{"compound": "bare (110) face of tungsten", "system": "full inhibitor layer of butanal (bound by butanal → C4H7O* + ½ H2), 1.48 nm² cell, 4.0 molecules per nm²", "method": "r2SCAN+rVV10", "mean carbon-tungsten bond length to the surface [Å]": 2.38, "mean oxygen-tungsten bond length to the surface [Å]": 2.09, "mean net Bader charge of the largest adsorbed fragment per molecule [e]": -1.17, "difference in cell dipole moment, inhibited minus uninhibited surface (positive if its positive end points outward) [e Å]": 0.91}